{"formula": "LaBiAl2O6", "sg": "Imm2", "xc": "r2SCAN+D3(BJ)", "enthalpy of formation [eV atom⁻¹]": -2.99}
{"formula": "Sb2TeSe4", "sg": "C2/m", "xc": "HSE06+D3(BJ)", "enthalpy of formation [eV atom⁻¹]": -0.09}
{"formula": "CsHgFCl2", "sg": "P21/m", "xc": "DFT (LDA)", "remark": "doubtful: it includes the strain energy of another functional's geometry", "enthalpy of formation [eV atom⁻¹]": -1.66}
{"formula": "Sr3As2", "sg": "Immm", "xc": "TM", "remark": "doubtful: it includes the strain energy of another functional's geometry", "enthalpy of formation [eV atom⁻¹]": -1.02, "experimental value": "Sr3As2 (phase not stated): formation enthalpy -147.3 kcal/mol (298 K)"}
{"formula": "CoPd2Ni5", "sg": "Immm", "xc": "DFT (PBEsol)", "enthalpy of formation [eV atom⁻¹]": 0.07}
{"formula": "Ta2Mn3Au", "sg": "P63/mmc", "xc": "hybrid DFT (HSE06)", "remark": "doubtful: a missing or small moment may come from starting with too little spin, or none", "enthalpy of formation [eV atom⁻¹]": 0.85}
{"formula": "ZnSnBiSb", "sg": "Cc", "xc": "AM05", "enthalpy of formation [eV atom⁻¹]": 0.13}
{"formula": "Ag2PO4", "sg": "Fddd", "xc": "DFT (LDA)", "remark": "doubtful: it includes the strain energy of another functional's geometry", "enthalpy of formation [eV atom⁻¹]": -1.36}
{"formula": "full-Heusler ZrNi2Sn", "xc": "hybrid DFT (HSE06)", "remark": "doubtful: it includes the strain energy of another functional's geometry", "enthalpy of formation [eV atom⁻¹]": -0.61}
{"formula": "In4Te3S", "sg": "Pm", "xc": "WC", "remark": "doubtful: it includes the strain energy of another functional's geometry", "enthalpy of formation [eV atom⁻¹]": -0.31}
{"formula": "Al2In3NAs3Sb", "sg": "Cm", "xc": "DFT (PBEsol)", "enthalpy of formation [eV atom⁻¹]": -0.23}
{"formula": "La3AlO", "sg": "Cmcm", "xc": "DFT (PBEsol)", "enthalpy of formation [eV atom⁻¹]": -1.28}
{"formula": "WSiGe", "sg": "P3212", "xc": "optB88-vdW", "enthalpy of formation [eV atom⁻¹]": 0.09}
{"formula": "TaTiRu4Rh2Al4", "sg": "I4mm", "xc": "DFT (LDA)", "remark": "doubtful: it includes the strain energy of another functional's geometry", "enthalpy of formation [eV atom⁻¹]": -0.77}
{"formula": "Cd2SnSiP4", "sg": "I-4", "xc": "DFT (r2SCAN)", "enthalpy of formation [eV atom⁻¹]": -0.23}
{"formula": "IrSbP", "sg": "P21/c", "xc": "hybrid DFT (HSE06)", "remark": "doubtful: it includes the strain energy of another functional's geometry", "enthalpy of formation [eV atom⁻¹]": -0.75}
{"formula": "TaNiGe", "sg": "Pnma", "xc": "DFT (LDA)", "remark": "doubtful: it includes the strain energy of another functional's geometry", "enthalpy of formation [eV atom⁻¹]": -0.47}
{"formula": "Mg4Cd6Se3STe6", "sg": "C2", "xc": "SevenNet-0 (machine-learned potential)", "enthalpy of formation [eV atom⁻¹]": -0.71}
{"formula": "Ag8Sn", "sg": "I4/mmm", "xc": "r2SCAN+SOC", "enthalpy of formation [eV atom⁻¹]": 0.02}
{"formula": "TiFeSi", "sg": "Pnma", "xc": "DFT (LDA)", "remark": "doubtful: it includes the strain energy of another functional's geometry", "enthalpy of formation [eV atom⁻¹]": -0.86}
{"formula": "Ba4InO", "sg": "I41/a", "xc": "mBEEF", "remark": "doubtful: it includes the strain energy of another functional's geometry", "enthalpy of formation [eV atom⁻¹]": -1.10}
{"formula": "Sc2Zn3Si", "sg": "Fmmm", "xc": "vdW-DF3-opt2", "enthalpy of formation [eV atom⁻¹]": -0.50}
{"formula": "MgZnSiO4", "sg": "P2/m", "xc": "mBEEF", "enthalpy of formation [eV atom⁻¹]": -2.48}
{"formula": "Co3Ni", "sg": "Pmmn", "xc": "r2SCAN+rVV10", "enthalpy of formation [eV atom⁻¹]": -0.04}
{"formula": "CuCN2", "sg": "Cmcm", "xc": "DFT (r2SCAN)", "remark": "doubtful: two programs disagree under PBEsol", "enthalpy of formation [eV atom⁻¹]": 0.25}
{"formula": "Sc8Ag4LiMg2Cu", "sg": "Imm2", "xc": "PET-OMat-S (machine-learned potential)", "enthalpy of formation [eV atom⁻¹]": -0.15}
{"formula": "Ti3Fe2Ga", "sg": "P4/mmm", "xc": "hybrid DFT (HSE06)", "remark": "doubtful: it includes the strain energy of another functional's geometry", "enthalpy of formation [eV atom⁻¹]": -0.08}
{"formula": "alpha-cristobalite GeO2", "sg": "P41212", "xc": "DFT (PBEsol)", "enthalpy of formation [eV atom⁻¹]": -1.65, "experimental value": "GeO2 (phase not stated): formation enthalpy -131.7 kcal/mol (298 K)"}
{"formula": "Pd6Ge2Sb", "sg": "P-62m", "xc": "r2SCAN+SOC", "remark": "doubtful: it includes the strain energy of another functional's geometry", "enthalpy of formation [eV atom⁻¹]": -0.46}
{"formula": "Pt3NiAl5", "sg": "P3m1", "xc": "hybrid DFT (HSE06)", "remark": "doubtful: it includes the strain energy of another functional's geometry", "enthalpy of formation [eV atom⁻¹]": -0.81}
{"formula": "Ca2LaZn2Ga2", "sg": "R-3m", "xc": "DFT (r2SCAN)", "enthalpy of formation [eV atom⁻¹]": -0.48}
{"formula": "Y2O2BrI", "sg": "P4mm", "xc": "MS0", "remark": "doubtful: it includes the strain energy of another functional's geometry", "enthalpy of formation [eV atom⁻¹]": -3.09}